Calculated properties

Calculations on SnMg4Se2Te3 (space group R3m) with PET-OMAD-S (machine-learned potential) yield an elastic stiffness constant C44 of 35.28 GPa, a ν (Hill average) of 0.260, a longitudinal sound velocity vl (polycrystalline) of 4.225 km/s, a polycrystalline shear wave velocity of 2.406 km/s and a Debye temperature from elastic wave velocities of 274.2 K.

Calculations on NbTaZnSr3O9 (space group P3m1) with HSE06 hybrid DFT yield a unit-cell edge length a of 5.669 Å, a c of 6.981 Å, a density of 6.375 g/cm3 and an average nearest-neighbor distance of 2.124 Å.

Calculations on beta-PbO (pressurized to 2 GPa) with r²SCAN+D3(BJ) yield an electron band mass of 0.30 m_e.

Calculations on FePO4 (space group I41/a) (pressurized to 6 GPa) with rev-vdW-DF2+U yield a net magnetic moment μ of 0.83 Bohr magnetons per atom.

Calculations on NiCo2 (space group C2/m) with optPBE-vdW (remark: doubtful: it includes the strain energy of another functional's geometry) yield an E_f of 0.01 eV per atom.

Experiment gives unstrained GaP (zincblende, F-43m) a band gap of 2.25 eV (300 K). Calculations on GaP (space group R-3m) ([11-20], [1-100] shear strain component = +4.5%) with PBE0@PBE yield a calculated Eg of 1.81 eV.

Calculations on RbCrTe2 (space group C2/c) with DFT (PBEsol) (remark: doubtful: it relaxed to a cell whose proportions differ from the given one's by over 8%) yield an E_f of -0.34 eV per atom.

With r2SCAN meta-GGA, we obtain for HgCd3SeS3 (space group Ima2) an E_f of -0.63 eV per atom.

With SevenNet-0 (machine-learned potential), we obtain for NbTaZr (space group P3m1) (-2.4% (0001) biaxial strain) a strain energy per atom of 10.49 meV atom⁻¹ and an average of the two in-plane principal stresses (tension taken as positive) of -4.069 GPa.

Calculations on Bi3Se4 (space group R-3m) (pressurized to 0.5 GPa) with MS-B86bl yield a DOS within ~0.2 eV of EF of 0.389 states/eV per atom.

With r2SCAN meta-GGA, we obtain for CuSnBaSe3 (space group P21/m) (-2% (010) biaxial strain) a calculated Eg of 0.00 eV.

With r²SCAN+rVV10, we obtain for Tl4SrBaO4 (space group P2/m) a density of 8.603 g/cm3, an average nearest-neighbor distance of 2.568 Å, a unit-cell edge length a of 6.392 Å, a lattice constant b of 3.661 Å, a c of 9.371 Å and a β (conventional cell) of 103.1 °.